{"formula": "F2 on the bare palladium (111) surface", "case": "coverage 0.95 per nm², reacted: split into 2 × F (on Pd), 1 F-F bond opened", "xc": "r2SCAN+rVV10", "shortest F_ads–Pd_surf bond distance [Å]": 2.21}